Calculated properties

LuTaO4 [I4_1/amd, no. 141] by MACE-MPA-0 (machine-learned potential) -> stiffness matrix element C11 237.6 GPa, stiffness matrix element C12 101.2 GPa, stiffness matrix element C13 88.59 GPa, stiffness matrix element C33 249.7 GPa, stiffness matrix element C44 -83.21 GPa, frequency of the highest optical mode at Γ in the computed cell 900.8 cm⁻¹
InSe [R3m], sheet, 1 layer by PBE+D3(BJ) -> enthalpy of formation -0.42 eV per atom
ZrNbBSi [R3m, no. 160], (11-20) surface plane, thickness t = 6.8 Å by PET-OMat-S (machine-learned potential) -> surface energy per unit area 2.21 J m-2
PbSiCS [R3m, no. 160] by PBE+D3(BJ) -> volume 21.7 Å3/atom
Cd5STe4 [R3m], (11-20) surface, 6.8 Å film by GGA-PBEsol -> surface energy per unit area 0.28 J m-2
CsRb, slab model of the (010) surface, approximately 13 Å thick, indexed in the unit cell of the ordered structure by PBE+D3(BJ) -> workfunction 2.19 eV
CdCl2-type NiCl2 [R-3m, no. 166], Se-for-Cl substitution, 12.5% Se-doped, under -4.5% (0001) epitaxial strain by PBEsol+SOC -> total magnetic moment per cell 6.985 μ_B, maximum spin magnetic moment on a single atom 1.413 μ_B
La2Si2O7 [P2_1/m, no. 11], Cl-for-O substitution (site 4 of 5), site fraction 1/28 by PBE0@PBE -> computed largest eigenvalue gap in the neighborhood of the Fermi level 5.822 eV, computed occupied-unoccupied gap 1.599 eV, total magnetic moment per cell 0.999 μ_B, maximum spin magnetic moment on a single atom 0.129 μ_B